Computed values

With HSE06, we obtain for DyGaO3 (Pnma) (remark: 4f levels left out) a calculated band gap of 5.8 eV.
With r²SCAN, we obtain for Ti3TaN (Pm-3m) a bulk modulus of 188 GPa.
With GGA-PBEsol, we obtain for Nb$_{2}$RuB$_{2}$ (P4/mnc, no. 128) a bulk modulus of 290 GPa.
With r²SCAN, we obtain for NaCl-type manganese monotelluride (100) a surface energy of 0.3 J/m².